{"formula": "RhSeSO₈", "sg": "#8", "xc": "r²SCAN+D3(BJ)", "remark": "doubtful: it includes the strain energy of another functional's geometry", "energy of mixing from RhS2O8 and RhSe2O8 in the C2/m structure [meV/atom]": 3.073}